Simulation summary

Compound	Case	Method	Remark	Result
bare, distorted (100) surface of cubic TaN	Cl atom (bonded to Mo, and to Ta of the surface; Cl-Mo 2.52 Å, Cl-surface Ta 2.46 Å; one of 2 alike) of intact adsorbed MoCl5, surface concentration Γ = 0.65 nm⁻²	RPBE ΔSCF on r2SCAN+rVV10 geometries	not checked against measurements; the thin slab distorts; the surface is metastable, as it has a lower form; may be in another magnetic state; the slab is probably too thin, so it may be 0.4 eV off	BE(Cl 2p3/2) + Φ(adsorbate-free surface) − BE(Cl 2p3/2, Cl bonded to H in HCl gas) -5.16 eV
clean m-HfO₂(1̄11)	Cl atom (bonded to Si, and to Hf of the surface; Cl-Si 2.37 Å, Cl-surface Hf 2.70 Å; one of 2 alike) of intact adsorbed Si2Cl6, surface concentration Γ = 0.76 nm⁻²	r2SCAN ΔSCF on r2SCAN+rVV10 geometries	not checked against measurements; at best metastable, as a reacted form is lower	E_B(Cl 2p3/2) − E_B(Cl 2p3/2, Cl bonded to Si in Si₂Cl₆ gas) -2.78 eV; initial-state contribution to the Cl 2p3/2 core-level shift relative to Cl bonded to Si in gas-phase Si₂Cl₆ -1.24 eV; final-state contribution to the Cl 2p3/2 core-level shift relative to Cl bonded to Si in gas-phase Si₂Cl₆ -1.54 eV
α-cristobalite SiO2(101) with 4.9 single silanols per nm²	Cl atom (in Cl3HOTa; bonded to Ta; Cl-Ta 2.26 Å) of the adsorbed product of the step O-TaCl4* + H2O → O-TaCl3(OH)* + HCl (earlier: TaCl5 binds at O-H and loses Cl as HCl), coverage 0.61 per nm²	PBEsol ΔSCF on r2SCAN+rVV10 geometries	not checked against measurements; the product may have lower forms	Cl 2p3/2 binding energy shift with respect to the mean Cl bonded to Ta in the free TaCl₅ molecule (5 atoms) -0.50 eV
hydroxylated wurtzite ZnO(0001), with 5.6 bridging OH per nm²	Cl atom (bonded to Hf) of intact adsorbed HfCl4, coverage 0.92 per nm²	HSE06 ΔSCF on r2SCAN+rVV10 geometries	not checked against measurements; the slab has an unscreened polarization field; a bond of the surface opens	E_B(Cl 2p3/2) − E_B(Cl 2p3/2, Cl bonded to Hf in HfCl₄ gas) -3.59 eV